{"compound": "Sr2TeI2", "space_group": "R-3m, rhombohedral", "method": "vdW-DF-cx", "mean atomic volume [Å^3/atom]": 40.2}
{"compound": "Zr3S2Te2Se2", "space_group": "P1, triclinic", "system": "P1 chemical order, 67% hetero-pairs", "method": "rev-vdW-DF2", "DOS within ~0.4 eV of E_F [states/eV per atom]": 0.182}
{"compound": "C6H2Ga2Cl2O4", "space_group": "P-1, triclinic", "method": "BEEF-vdW", "remark": "doubtful: it includes the strain energy of another functional's geometry", "E_form [eV/atom]": -0.66}
{"compound": "Ta2Ti2WRu3", "space_group": "P4mm", "method": "r2SCAN", "DOS within ~0.2 eV of E_F [states/eV per atom]": 0.415, "Hill shear modulus [GPa]": 88.45, "Young's modulus E in the Hill approximation [GPa]": 236.0, "elastic stiffness coefficient c11 [GPa]": 386.3, "elastic stiffness coefficient c12 [GPa]": 177.7, "elastic stiffness coefficient c13 [GPa]": 146.1}